Computed values

At the r2SCAN level, MgCN2 (R-3m) (-1.6% uniaxial strain along [11-20]) shows an energy relative to the unstrained cell of 1.368 meV/atom and a uniaxial stress, positive in tension of -2.254 GPa.

At the HSE06 level, HfZr2Co3Zn3In3 (Imm2) (+1% biaxial strain in the (001) plane) shows an energy relative to the unstrained cell of 0.982 meV/atom and a mean in-plane stress, positive in tension of 0.963 GPa.

According to PBEsol, ordered Mg0.5Cd0.5Se (P-4m2) (-0.75% biaxial strain in the (100) plane) has an energy relative to the unstrained cell of 0.695 meV/atom and a mean in-plane stress, positive in tension of -0.546 GPa.

According to optB88-vdW, wurtzite GaP (P63mc) (+1.5% biaxial strain in the (10-10) plane) has an energy relative to the unstrained cell of 4.691 meV/atom and a mean in-plane stress, positive in tension of 2.483 GPa.

At the r²SCAN-L level, scheelite-type LuVO4 (I41/a) (+1.2% biaxial strain in the (110) plane) shows an energy relative to the unstrained cell of 2.130 meV/atom and a mean in-plane stress, positive in tension of 2.857 GPa.

According to vdW-DF2, TaAs (I41md) (+3% shear strain between [001] and [110]) has an energy relative to the unstrained cell of 3.569 meV/atom and a shear stress of 2.046 GPa.

At the rev-vdW-DF2 level, trigonal Se (+3.38% shear strain between [0001] and [1-100]) shows an energy relative to the unstrained cell of 2.656 meV/atom and a shear stress of 0.982 GPa.

At the PET-OMat-S (machine-learned potential) level, TaRuAs (F-43m) (+1.5% biaxial strain in the (111) plane) shows an energy relative to the unstrained cell of 6.206 meV/atom and a mean in-plane stress, positive in tension of 3.619 GPa.

According to PBEsol, zinc-blende HgTe (+3% uniaxial strain along [111]) has an energy relative to the unstrained cell of 5.107 meV/atom and a uniaxial stress, positive in tension of 1.637 GPa.

At the r2SCAN level, AgTlTe (Pnma) (+0.8% biaxial strain in the (001) plane) shows an energy relative to the unstrained cell of 0.330 meV/atom and a mean in-plane stress, positive in tension of 0.226 GPa.

According to rSCAN, GaAl3N4 (P-4m2) (-3.6% biaxial strain in the (001) plane) has an energy relative to the unstrained cell of 27.46 meV/atom and a mean in-plane stress, positive in tension of -12.26 GPa.

According to r2SCAN, ordered BaS0.25Se0.75 (Cmmm) (+2.4% biaxial strain in the (100) plane, other dimensions held) has an energy relative to the unstrained cell of 11.48 meV/atom and a mean in-plane stress, positive in tension of 2.028 GPa.

At the r²SCAN+rVV10 level, YTeBr (Pmmn) (+1% biaxial strain in the (001) plane) shows an energy relative to the unstrained cell of 1.873 meV/atom and a mean in-plane stress, positive in tension of 0.871 GPa.

According to r2SCAN, Lu2BiSbO6 (R3) (+0.5% biaxial strain in the (0001) plane) (remark: doubtful) has an energy relative to the unstrained cell of 0.279 meV/atom and a mean in-plane stress, positive in tension of 0.789 GPa.

According to r²SCAN+D3(BJ), SiP (P-3m1) (+1% biaxial strain in the (0001) plane, other dimensions held) has an energy relative to the unstrained cell of 2.731 meV/atom and a mean in-plane stress, positive in tension of 2.143 GPa.

According to r²SCAN+D3(BJ), skippenite (Bi2Se2Te) (R-3m) (+0.75% biaxial strain in the (0001) plane) has an energy relative to the unstrained cell of 0.855 meV/atom and a mean in-plane stress, positive in tension of 0.587 GPa.